First-principles data

[r2SCAN+U] MnFeOF3 in P-42_1m: formation enthalpy = -2.50 eV/atom
[r²SCAN] normal spinel magnesium aluminate: calculated bandgap energy = 6.20 eV
[PBE] CrNb2Se4 in C2/m: density = 6.65 g cm⁻³, decomposition energy (negative if stable) = 56 meV atom⁻¹, energy of cohesion = 4.83 eV/atom, electronic density of states at the Fermi level N(EF) = 0.41 per eV per atom
[r2SCAN+U+rVV10] LiCoVO4 in Imma: maximum magnetic moment on an individual atom = 2.59 Bohr magnetons, saturation magnetic polarisation Js = 0.00 T, energy change from FM to the most stable non-FM ordering = -4 meV per magnetic atom
[PBE] Y2Se3 in Fddd: compression modulus = 40 GPa
[r²SCAN] KRu3O6 in P-1: density = 5.04 g cm⁻³, energy of cohesion = 4.92 eV/atom
[PBEsol] LiAgO2 in C2/m: density = 5.67 g cm⁻³
[r²SCAN] CaCoSi in P4/nmm: atomic volume = 18.2 Å³/atom